{"formula": "WMo4S10", "sg": "Cm", "case": "sheet, 1 layer", "xc": "HSE12", "electron affinity (EA) [eV]": 4.1}
{"formula": "rutile magnesium fluoride(110) slab", "case": "16.4 Å thick layer", "xc": "PBEsol", "electron affinity (EA) [eV]": 2.9}
{"formula": "Cs₂PdTe₂(100) slab", "sg": "Immm", "case": "8.1 Å thick layer", "xc": "rMS-RPBEl", "electron affinity (EA) [eV]": 2.0}
{"formula": "ordered Mg₀.₅Zn₀.₅S(010) slab", "sg": "Pnma", "case": "5.5 Å thick layer", "xc": "LDA", "electron affinity (EA) [eV]": 4.0}
{"formula": "NaLi₄NBr₂(11-20) slab", "sg": "R-3m", "case": "9.5 Å thick layer", "xc": "LDA", "electron affinity (EA) [eV]": 2.6}
{"formula": "TiS3", "sg": "Cmcm", "case": "sheet, 1 layer", "xc": "LDA", "electron affinity (EA) [eV]": 5.2}
{"formula": "MgZn₂S₂Te(100) slab", "sg": "Imm2", "case": "6.0 Å thick layer", "xc": "r²SCAN", "electron affinity (EA) [eV]": 3.3}
{"formula": "SrCu2SiS4", "sg": "I-42m", "case": "(100) surface, 12.3 Å film", "xc": "SG4", "electron affinity (EA) [eV]": 3.2}